Calculated properties

Crystal, Symmetry, Theory, Bulk modulus [GPa], measured
fcc palladium, -, DFT-r2SCAN, 185, bulk modulus = 180 GPa (fcc)
cubic SrHfO3, Pm-3m, PET-OMat-S (machine-learned potential), 162, -
ordered In0.75Ga0.25N, Pm, r2SCAN+SOC, 150, -
Co5Ag6Cu, P3m1, EAM (force field), 138, -